Simulation summary

* gaseous Ru(CO)3(N2)⁻, doublet, anion of: tricarbonyl(dinitrogen)ruthenium: ωB97X-D3(BJ) largest C-Ru-N angle 149 degrees